Calculated properties

| formula | symmetry | method | crystallographic density D_x [g/cm³] | signed distance to the hull of all other phases (positive above) [meV atom⁻¹] |
|---|---|---|---|---|
| Ho2O2Se | P-3m1 | HSE06 | 8.67 | -83 |